trigonal Ba1 O6 Pa1 Ta1 (P312), element: O | DFT (r2SCAN) | energy to create one oxygen vacancy on a crystal facet 5.95 eV
hexagonal Ca1 Ga4 Y1 (P6/mmm) | DFT (r2SCAN) | G-modulus 50 GPa | Young's modulus 119 GPa